Mn2Pd5Cu (space group I4/mmm) was studied in r2SCAN meta-GGA, where its net moment equals 1.16 μB/atom.
Within r2SCAN+U, K2NaTiF6 (space group Immm) is found to have a net moment of 0.10 μB/atom.
Cr5GeB2 (space group I4/mcm) was studied in r2SCAN meta-GGA, where its net moment equals 0.00 μB/atom.
Sb2 Sn1 Y6 (space group No. 189) was studied in r2SCAN+rVV10, where its net moment equals 0.48 μB/atom.
Within r2SCAN meta-GGA, C3 Cu3 Mn4 Sc2 (space group No. 15) is found to have a net moment of 0.00 μB/atom.
Within r2SCAN meta-GGA, Hf1 N4 Np2 U1 (space group No. 10) is found to have a net moment of 0.00 μB/atom.
Ca2 N5 Np1 Tc1 (space group No. 36) was studied in r2SCAN meta-GGA, where its net moment equals 0.00 μB/atom.
Rh1 Ru1 Sn1 Ti1 (space group No. 216) was studied in r2SCAN meta-GGA, where its net moment equals 0.25 μB/atom.
Within r2SCAN meta-GGA, Ni8Sb (space group I4/mmm) is found to have a net moment of 0.42 μB/atom.
Cr3 V4 (space group No. 166) was studied in r2SCAN meta-GGA, where its net moment equals 0.00 μB/atom.
Ir1 Pt2 V3 (space group No. 123) was studied in r2SCAN meta-GGA, where its net moment equals 0.00 μB/atom.
Within r2SCAN+U, Cr1 Li2 O8 V3 (space group No. 15) is found to have a net moment of 0.07 μB/atom.
Within r2SCAN+U, Fe1 Li1 Mo2 O8 (space group No. 2) is found to have a net moment of 0.00 μB/atom.
Within r2SCAN meta-GGA, Au1 Co2 Zr6 (space group No. 71) is found to have a net moment of 0.00 μB/atom.
Within r2SCAN+U+rVV10, I6 Pa1 V1 (space group No. 162) is found to have a net moment of 0.50 μB/atom.
Within r2SCAN meta-GGA, PuRh2Au (space group P4/mmm) is found to have a net moment of 0.97 μB/atom.
Cs5 Ir1 O6 (space group No. 12) was studied in r2SCAN meta-GGA, where its net moment equals 0.17 μB/atom.
zinc manganite (ZnMn2O4) (space group No. 70) was studied in r2SCAN+U, where its net moment equals 0.00 μB/atom.
Within r2SCAN meta-GGA, In1 Pd2 Sr6 (space group No. 71) is found to have a net moment of 0.10 μB/atom.
Within r2SCAN meta-GGA, B1 Cu1 Gd1 O5 Ra1 (space group No. 100) is found to have a net moment of 0.00 μB/atom.
Within r2SCAN+U, Co11 Cu1 O16 (space group No. 10) is found to have a net moment of 0.00 μB/atom.
Within r2SCAN+rVV10, In1 Li1 Se3 U1 (space group No. 11) is found to have a net moment of 0.00 μB/atom.
Ni2 Pt3 Zn1 (space group No. 123) was studied in r2SCAN meta-GGA, where its net moment equals 0.43 μB/atom.
Within r2SCAN meta-GGA, Co2 Ni3 Pt1 (space group No. 166) is found to have a net moment of 1.09 μB/atom.
Ag1 As1 O5 V1 (space group No. 14) was studied in r2SCAN+U, where its net moment equals 0.00 μB/atom.
Within r2SCAN+U, Ag3 Cl2 F6 Fe1 (space group No. 12) is found to have a net moment of 0.26 μB/atom.
BaYbAsBr (space group R3m) was studied in r2SCAN+rVV10, where its net moment equals 0.01 μB/atom.
Within r2SCAN+U, CaLa3Mn4O10 (space group Pc) is found to have a net moment of 0.00 μB/atom.
Within r2SCAN+rVV10, Ba8 O2 Pd1 (space group No. 12) is found to have a net moment of 0.06 μB/atom.
Ag2 Ba5 In1 (space group No. 140) was studied in r2SCAN meta-GGA, where its net moment equals 0.05 μB/atom.
K3PbCe3S8 (space group R-3m) was studied in r2SCAN+rVV10, where its net moment equals 0.07 μB/atom.
Ge3 La2 Mn1 Pd4 (space group No. 115) was studied in r2SCAN meta-GGA, where its net moment equals 0.00 μB/atom.